First-principles data

PBEsol predicts that Ba5CaMg4 (P4/mmm) has a computed E_gap of 0.0 eV.
r²SCAN predicts that Tl2SnFCl5 (I4mm, #107) has a computed E_gap of 3.3 eV.
r²SCAN gives LaIrNi2(11-20) surface (R3m, #160) (8.4 Å film) a computed E_gap of 0.0 eV.
PBEsol+DMFT gives the (010) surface of Ca2CrNbO6 (P21/c) (11.0 Å film) (remark: not the ground state) a computed E_gap of 2.0 eV.
HSE06 predicts that LaCr2P2(101) surface (I4/mmm, #139) (7.1 Å film) has a computed E_gap of 0.0 eV.
optB86b-vdW predicts that MgRuNiGa(110) surface (F-43m, #216) (10.5 Å film) has a computed E_gap of 0.0 eV.
HSE06+D3 predicts that a sheet of WMoSSe3 (Pmc21) (1 layer) has a computed E_gap of 2.2 eV.
HSE06 predicts that RbSbO2(001) surface (C2/c, #15) (7.0 Å film) has a computed E_gap of 3.4 eV.
HSE06 predicts that Cu3In2(0001) surface (P-3m1, #164) (21.5 Å film) has a computed E_gap of 0.0 eV.
PBEsol predicts that HfNiAuAl (P-3m1, #164) has a computed E_gap of 0.0 eV.
r²SCAN+SOC predicts that the (101) surface of Mg2Y3Sc (P4/mmm) (7.0 Å film) has a computed E_gap of 0.0 eV.
SG4 predicts that ZrTaNi4Si4 (Cmmm, #65) has a computed E_gap of 0.0 eV.
r²SCAN+rVV10 gives a sheet of FeCoTe4 (P2/m) (1 layer) a computed E_gap of 0.0 eV.
HSE12s gives YZrGe (P4/nmm, #129) a computed E_gap of 0.0 eV.
PBEsol+DMFT predicts that Ta2RuN3 (P-62m, #189) has a computed E_gap of 0.0 eV.
r²SCAN gives a freestanding sheet of Mo2S2SeTe (Cm, #8) (1 layer) a computed E_gap of 1.5 eV.